First-principles data

Ba₃BiO₉Pu₂ (P3̄m1); r2SCAN meta-GGA; electron mass (in the ab plane) 18 m_e
C₆H₃OP (Pnma); r2SCAN+rVV10; electron mass (along a) 1.0 m_e; electron mass (along c) 1.0 m_e; electron mass (along b) 1.2 m_e